Computed values

Task: estimate the DD-r²SCAN result for silicon replacing hafnium complexed with interstitial hydrogen (Si_Hf–H_i) in monoclinic HfO2 (total magnetic moment 0 μB for q = +1 and 1 μB for q = 0) (remark: one charge is never the lowest (negative U); such values missed their lab check).
Answer: E_abs for electron photoemission to the conduction band from q = 0 (vertical) 4.73 eV

Task: estimate the hybrid DFT (HSE06) result for iridium replacing titanium (IrTi) in rutile (TiO2) (total magnetic moment 2 μB for q = +3 and 3 μB for q = +2) (remark: the spin is unsure; depends on the cell's size; the host also self-traps holes; such energies were too low in their lab check).
Answer: vertical excitation energy from the VBM to the defect level, initial charge state +3 1.04 eV